At the transition-state theory on r²SCAN+rVV10 level, the reaction N-H* + RuO4 → N-RuO3(OH)* (with one of the surface's N pulled off it and onto the Ru in the product's settled form) on aminated m-HfO₂(001) with 3.8 bridging NH₂/nm² and 3.8 bridging OH/nm² (1.06 nm² cell, gas at 10 Pa) (remark: this method missed its lab check on sticking probabilities; includes a rearrangement of the surface; the slab has a lower form) shows an Arrhenius parameter Ea for the rate constant from the adsorbed state at 250 °C of 1.40 eV, a log10 of the attempt frequency for reaction from the adsorbed state in s⁻¹ at 250 °C of 14.1, a log k (base 10, k in s⁻¹) for the surface reaction from the adsorbed state at 250 °C of 0.6 and a log10 of the site-normalized forward reaction rate in s⁻¹ at 250 °C, treating the reaction as irreversible of -4.3.